Calculated properties

1. zircon (ZrSiO₄), Ptᵢ center, Δμi = 0 for all elements, relative to the elemental phases: HSE (remark: a lower state may be missing; a hybrid suits this metal reservoir poorly; not checked against measurements) defect formation energy of the 0 charge state for EF at the valence band edge 6.15 eV, defect formation energy of the -2 charge state for EF at the valence band edge 16.19 eV, defect formation energy of the -3 charge state for EF at the valence band edge 22.49 eV
2. anosovite-type Ta₃N₅, Ir(Ta) center, site 8f (6 N, ⟨d⟩ = 2.09 Å), Δμ(Ir) = -0.44 eV, Δμ(Ta) = -1.68 eV: r²SCAN with HSE06 band edges (remark: not checked against measurements) defect formation energy of the -1 charge state for EF at the valence band edge 6.91 eV, defect formation energy of the -2 charge state for EF at the valence band edge 8.46 eV, formation energy ΔEf with the Fermi level at the center of the bandgap 5.78 eV
3. rocksalt PbS, Clᵢ center, best-case growth conditions for incorporation, μ_Cl = -1.52 eV with the elemental standard state as zero: r²SCAN+rVV10 with HSE06 band edges (remark: a lower state may be missing; the guest may have taken a host atom's site; not checked against measurements) defect formation energy of the +1 charge state for EF at the valence band edge 1.76 eV, formation energy ΔEf with the Fermi level at the center of the bandgap 2.17 eV
4. 4H-SiC, Pᵢ center, Δμi = 0 for all elements, relative to the elemental phases: HSE (remark: a lower state may be missing; the guest may have taken a host atom's site; an unsure finite-size correction; not checked against measurements) defect formation energy of the +5 charge state for EF at the valence band edge 3.96 eV
5. zincblende AlP, Agᵢ center, best-case growth conditions for incorporation, μ_Ag = 0 eV with the elemental standard state as zero: r²SCAN with HSE06 band edges (remark: a lower state may be missing; not checked against measurements) defect formation energy of the +1 charge state for EF at the valence band edge 0.83 eV, defect formation energy of the -1 charge state for EF at the valence band edge 6.00 eV, formation energy ΔEf with the Fermi level at the center of the bandgap 1.98 eV
6. monoclinic BiSbTe₃ (No. 10), Re(Bi) center, ordered alloy, under the most favorable growth conditions for the defect, Δμ_Re = -0.07 eV and Δμ_Bi = -0.34 eV relative to the elemental phases: r²SCAN+rVV10 with HSE06 band edges (remark: an unsure finite-size correction; not checked against measurements) defect formation energy of the +1 charge state for EF at the valence band edge 1.54 eV, defect formation energy of the 0 charge state for EF at the valence band edge 1.98 eV, defect formation energy of the -1 charge state for EF at the valence band edge 2.56 eV, defect formation energy of the -2 charge state for EF at the valence band edge 3.27 eV, formation energy ΔEf with the Fermi level at the center of the bandgap 1.84 eV
7. antimonselite (Sb₂Se₃), Sr(Sb) center, at the 4c position, 6 × Se at ⟨d⟩ = 2.95 Å, under the growth limit most favourable to the dopant (Δμ_Sr = -4.87 eV, Δμ_Sb = -0.71 eV, zero = pure element): r²SCAN+rVV10 with HSE06 band edges (remark: not checked against measurements) defect formation energy of the +1 charge state for EF at the valence band edge 0.39 eV, defect formation energy of the 0 charge state for EF at the valence band edge 0.97 eV, defect formation energy of the -1 charge state for EF at the valence band edge 0.98 eV, formation energy ΔEf with the Fermi level at the center of the bandgap 0.27 eV
8. zincblende Ge₀.₅Si₀.₅, Pd(Ge) center, Δμi = 0 for all elements, relative to the elemental phases: HSE (remark: a hybrid suits this metal reservoir poorly; not checked against measurements) defect formation energy of the +1 charge state for EF at the valence band edge 0.86 eV
9. HfZrO4 (Cmmm), P on O's site, on the 4g site with 1 Hf + 2 Zr neighbours at a mean 2.10 Å, in the growth that favours it most, with chemical potentials relative to the elements of 0 eV for P and -3.99 eV for O: r²SCAN with HSE06 band edges (remark: an unsure finite-size correction; the host itself is unstable; the chemical potentials are unsure; not checked against measurements) defect formation energy of the +7 charge state for EF at the valence band edge -15.69 eV
10. beta-Ga₂O₃, Clᵢ center, best-case growth conditions for incorporation, μ_Cl = -1.2 eV with the elemental standard state as zero: r²SCAN with HSE06 band edges (remark: a lower state may be missing; an unsure finite-size correction; not checked against measurements) defect formation energy of the +3 charge state for EF at the valence band edge 2.05 eV
11. cubic ordered In₀.₂₅Al₀.₇₅As (No. 215), Rh(Al) center, ordered alloy, under the most favorable growth conditions for the defect, Δμ_Rh = -1.3 eV and Δμ_Al = -1.03 eV relative to the elemental phases: r²SCAN with HSE06 band edges + a polaron self-interaction correction (remark: not checked against measurements) defect formation energy of the +1 charge state for EF at the valence band edge 2.05 eV
12. YAG (Y₃Al₅O₁₂), Ba(Al) center, substituting at Wyckoff site 24d with 4 O around it at a mean 1.77 Å, best-case growth environment for doping, Ba and Al chemical potentials -5.18 and -6.85 eV versus their elemental reservoirs: r²SCAN with HSE06 band edges (remark: a lower state may be missing; not converged with the cell's size; not checked against measurements) defect formation energy of the -1 charge state for EF at the valence band edge 7.96 eV, formation energy ΔEf with the Fermi level at the center of the bandgap 4.83 eV
13. rhombohedral BaTiO₃, In(Ti) center, optimal growth conditions for doping, In at -2.98 eV and Ti at -8.9 eV on a chemical-potential scale where the pure elements are 0: r²SCAN with HSE06 band edges (remark: not checked against measurements) defect formation energy of the +1 charge state for EF at the valence band edge 0.75 eV, defect formation energy of the -1 charge state for EF at the valence band edge 1.53 eV, formation energy ΔEf with the Fermi level at the center of the bandgap -0.45 eV
14. rhombohedral LaAlO3 (R-3c), interstitial Cl, in the growth that favours it most, with chemical potentials relative to the elements of -1.27 eV for Cl: r²SCAN with HSE06 band edges (remark: a lower state may be missing; not converged with the cell's size; the guest may have taken a host atom's site; not checked against measurements) defect formation energy of the -1 charge state for EF at the valence band edge 11.22 eV
15. ferroelectric LiNbO₃ (No. 161), Ag(Li) center, Δμi = 0 for all elements, relative to the elemental phases: HSE (remark: not checked against measurements) defect formation energy of the 0 charge state for EF at the valence band edge 4.18 eV
16. rhombohedral Bi₂Te₃, Pdᵢ center, best-case growth conditions for incorporation, μ_Pd = -0.54 eV with the elemental standard state as zero: r²SCAN+rVV10 with HSE06 band edges (remark: a lower state may be missing; not checked against measurements) defect formation energy of the 0 charge state for EF at the valence band edge 0.81 eV, formation energy ΔEf with the Fermi level at the center of the bandgap 0.81 eV
17. Pb2ZrTiO6 (R3m), Er on Pb's site, on the 3a site with 9 O neighbours at a mean 2.77 Å, in the growth that favours it most, with chemical potentials relative to the elements of -6 eV for Er and 0 eV for Pb: r²SCAN with HSE06 band edges + a polaron self-interaction correction (remark: the guest's 4f shell is frozen; not checked against measurements) defect formation energy of the 0 charge state for EF at the valence band edge 2.07 eV
18. Zn4SeS3 (P-43m), Gd on Zn's site, an ordered alloy, in the growth that favours it most, with chemical potentials relative to the elements of -3 eV for Gd and 0 eV for Zn: r²SCAN with HSE06 band edges (remark: the guest's 4f shell is frozen; not checked against measurements) defect formation energy of the +1 charge state for EF at the valence band edge -0.30 eV, defect formation energy of the -1 charge state for EF at the valence band edge 5.66 eV, formation energy ΔEf with the Fermi level at the center of the bandgap 1.22 eV
19. tetragonal ordered In₀.₅Al₀.₅P (No. 115), Ruᵢ center, best-case growth conditions for incorporation, μ_Ru = -0.72 eV with the elemental standard state as zero: r²SCAN with HSE06 band edges (remark: a lower state may be missing; not checked against measurements) defect formation energy of the +2 charge state for EF at the valence band edge 1.70 eV, defect formation energy of the +1 charge state for EF at the valence band edge 2.33 eV, defect formation energy of the 0 charge state for EF at the valence band edge 3.43 eV, defect formation energy of the -1 charge state for EF at the valence band edge 5.23 eV, defect formation energy of the -2 charge state for EF at the valence band edge 7.21 eV, formation energy ΔEf with the Fermi level at the center of the bandgap 3.43 eV
20. cubic ordered Mg₀.₇₅Cd₀.₂₅Te (No. 215), Ge(Te) center, ordered alloy, chemical potentials referenced to the elemental phases: HSE (remark: not checked against measurements) defect formation energy of the -2 charge state for EF at the valence band edge 7.55 eV
21. zincblende BP (No. 216), Auᵢ center, best-case growth conditions for incorporation, μ_Au = 0 eV with the elemental standard state as zero: r²SCAN with HSE06 band edges (remark: a lower state may be missing; not checked against measurements) defect formation energy of the +1 charge state for EF at the valence band edge 7.85 eV, defect formation energy of the 0 charge state for EF at the valence band edge 9.29 eV, formation energy ΔEf with the Fermi level at the center of the bandgap 8.83 eV
22. YAl3N4 (Cm), Er on Y's site, an ordered alloy, with chemical potentials relative to the elements of 0 eV for Er and 0 eV for Y: r²SCAN with HSE06 band edges (remark: the guest's 4f shell is frozen; not checked against measurements) defect formation energy of the +2 charge state for EF at the valence band edge 0.06 eV, defect formation energy of the 0 charge state for EF at the valence band edge -0.20 eV, formation energy ΔEf with the Fermi level at the center of the bandgap -0.20 eV
23. wurtzite AlN (P63mc), interstitial Ni, in the growth that favours it most, with chemical potentials relative to the elements of 0 eV for Ni: r²SCAN with HSE06 band edges (remark: a lower state may be missing; not checked against measurements) defect formation energy of the -2 charge state for EF at the valence band edge 16.44 eV
24. orthorhombic Si₂CN₄ (No. 41), Ga(C) center, Δμ_Ga = -1.3 eV, Δμ_C = 0 eV, relative to the elemental phases: r²SCAN with HSE06 band edges (remark: the host itself is unstable; the chemical potentials are unsure; not converged with the cell's size; not checked against measurements) defect formation energy of the -1 charge state for EF at the valence band edge 6.78 eV, defect formation energy of the -2 charge state for EF at the valence band edge 11.73 eV, formation energy ΔEf with the Fermi level at the center of the bandgap 3.89 eV